First-principles data

crystal & case & functional & remark & result \\
\hline
amorphous oxide with a metal composition of In:Ga:Zn = 2:1:2 & O atom (bonded to 2 In and 2 Zn; 3.07 Å from the defect) at an O vacancy (charge +2; the missing O was bonded to 3 In and 1 Zn; nearest metals Zn at 2.0 Å, In at 2.2 Å, In at 2.6 Å, Zn at 2.8 Å and In at 3.2 Å) & DFT-r2SCAN & such values missed their lab check; a learned potential made the glass & ¹⁷O quadrupolar coupling constant C_Q 2.09 MHz; asymmetry parameter η of the electric field gradient tensor 0.25 \\
amorphous oxide with a metal composition of In:Ga:Zn = 2:3:1 & O atom (of a hydroxyl; neighbours Ga at 2.01 Å (which has 5 O), In at 2.18 Å (6 O), In at 2.38 Å (6 O); H at 0.972 Å; 0.97 Å from the defect) at interstitial H (charge +1; as a hydroxyl; nearest metals Ga at 2.5 Å, In at 2.6 Å, In at 2.8 Å, In at 2.8 Å and In at 3.1 Å) & DFT-r2SCAN & such values missed their lab check; a learned potential made the glass; the sign means little, as η is near 1 & ¹⁷O quadrupolar coupling constant C_Q -6.21 MHz; asymmetry parameter η of the electric field gradient tensor 0.93 \\
amorphous oxide with a metal composition of In:Ga:Zn = 4:1:1 & O atom (bonded to 2 In and 1 Ga; 2.57 Å from the defect) at interstitial H (charge -1; as a hydroxyl; nearest metals In at 2.6 Å, In at 2.7 Å, In at 2.7 Å, In at 3.0 Å and In at 3.1 Å) & LAK on r2SCAN geometries & such values missed their lab check; a learned potential made the glass; it may ionize in a larger cell; metals trap two of the electrons, and in HSE06 such forms are almost never as stable as charge +1 & ¹⁷O quadrupolar coupling constant C_Q 4.71 MHz \\
a-In-Zn-O (cation ratio In:Zn = 5:1) & O atom (bonded to 3 In and 1 Zn at 2.04 to 2.22 Å), pristine structure from quench run 5 & HSE06 on r2SCAN geometries & such values missed their lab check; a learned potential made the glass; the sign means little, as η is near 1 & ¹⁷O quadrupolar coupling constant C_Q 2.45 MHz \\
amorphous Ga-Zn oxide (Ga:Zn = 5:1) & O atom (bonded to 2 Ga and 1 Zn; 2.39 Å from the defect) at an O vacancy with one H 2.2 Å away (charge -1; as H on metal; the missing O was bonded to 2 Ga and 1 Zn; the metals nearest to the vacant site are Ga at 1.4 Å, Ga at 1.6 Å, Zn at 2.4 Å, Ga at 2.7 Å and Zn at 3.1 Å) & DFT-r2SCAN & such values missed their lab check; a learned potential made the glass; metals trap two of the electrons & ¹⁷O quadrupolar coupling constant C_Q 5.72 MHz; asymmetry parameter η of the electric field gradient tensor 0.53 \\
In2O3 in the amorphous state & O atom (bonded to 3 In at 2.08 to 2.16 Å), pristine structure from quench run 6 & HSE06 on r2SCAN geometries & such values missed their lab check; a learned potential made the glass & ¹⁷O quadrupolar coupling constant C_Q 6.71 MHz \\
a-In-Ga-O (cation ratio In:Ga = 1:1) & O atom (neighbours Ga at 1.89 Å (which has 4 O), In at 2.09 Å (5 O), In at 2.22 Å (5 O), In at 2.30 Å (5 O); 2.52 Å from the defect) at an O vacancy holding one H (charge -1; as H on metal; the missing O was bonded to 1 In and 2 Ga; nearest metals Ga at 1.6 Å, Ga at 1.6 Å, In at 2.3 Å, In at 3.4 Å and Ga at 3.6 Å) & DFT-r2SCAN & such values missed their lab check; a learned potential made the glass; metals trap two of the electrons, and in HSE06 such forms are almost never as stable as charge +1 & ¹⁷O quadrupolar coupling constant C_Q 3.40 MHz; asymmetry parameter η of the electric field gradient tensor 0.51 \\
amorphous oxide with a metal composition of In:Ga:Zn = 1:3:2 & O atom (bonded to 1 In, 1 Ga and 2 Zn at 1.94 to 2.19 Å), pristine structure from quench run 6 & DFT-r2SCAN & such values missed their lab check; a learned potential made the glass & ¹⁷O quadrupolar coupling constant C_Q 1.71 MHz; asymmetry parameter η of the electric field gradient tensor 0.57 \\
amorphous oxide with a metal composition of In:Ga:Zn = 3:2:1 & O atom (bonded to 3 In; to 4 In without the defect; 2.34 Å from the defect) at an O vacancy holding one H (charge -1; as H on metal; the missing O was bonded to 2 In, 1 Ga and 1 Zn; nearest metals Zn at 1.8 Å, Ga at 2.0 Å, In at 2.2 Å, In at 2.6 Å and In at 3.3 Å) & HSE06 on r2SCAN geometries & such values missed their lab check; a learned potential made the glass; it may ionize in a larger cell; metals trap two of the electrons, and in HSE06 such forms are almost never as stable as charge +1; includes a lasting rearrangement of the glass & ¹⁷O quadrupolar coupling constant C_Q 5.00 MHz \\
amorphous oxide with a metal composition of In:Ga:Zn = 2:1:3 & O atom (bonded to 2 In and 2 Zn; 2.33 Å from the defect) at an O vacancy holding one H (charge -1; as H on metal; the missing O was bonded to 2 In and 2 Zn; nearest metals Zn at 1.7 Å, In at 1.8 Å, Zn at 2.0 Å, In at 2.4 Å and In at 3.5 Å) & HSE06 on r2SCAN geometries & such values missed their lab check; a learned potential made the glass; it may ionize in a larger cell; metals trap two of the electrons, and in HSE06 such forms are almost never as stable as charge +1 & ¹⁷O quadrupolar coupling constant C_Q 2.45 MHz \\
a-In-Ga-O (cation ratio In:Ga = 3:1) & O atom (bonded to 2 In and 2 Ga; 2.70 Å from the defect) at interstitial H (charge -1; as H on metal; nearest metals Ga at 1.6 Å, Ga at 2.9 Å, In at 2.9 Å, In at 3.0 Å and Ga at 3.2 Å) & LAK on r2SCAN geometries & such values missed their lab check; a learned potential made the glass; usually not the lowest form at this charge & ¹⁷O quadrupolar coupling constant C_Q -2.76 MHz \\
a-In-Zn-O (cation ratio In:Zn = 1:1) & O atom (bonded to 2 In and 2 Zn; 3.58 Å from the defect) at interstitial H (charge +1; as a hydroxyl; nearest metals In at 2.6 Å, In at 2.6 Å, In at 2.8 Å, Zn at 2.9 Å and Zn at 3.1 Å) & LAK on r2SCAN geometries & such values missed their lab check; a learned potential made the glass & ¹⁷O quadrupolar coupling constant C_Q -2.61 MHz \\